DFT results

Ta2Ti in P-3m1, trigonal by r2SCAN+rVV10 -> bulk modulus B 168 GPa